DFT results

| Compound | Method | Remark | Standard deviation over sites beside voids of the energy as two hydroxyls less that as the whole molecule [eV] |
|---|---|---|---|
| one excess H2O in molecular or dissociated (2 OH) form in a-InGaZnO (In/Ga/Zn = 2/1/2) | HISS | a learned potential made the glass; not checked against measurements, and a related check on crystals missed | 0.39 |
| one excess H2O in molecular or dissociated (2 OH) form in a-InGaZnO (In/Ga/Zn = 1/1/2) | HISS | a learned potential made the glass; not checked against measurements, and a related check on crystals missed | 0.36 |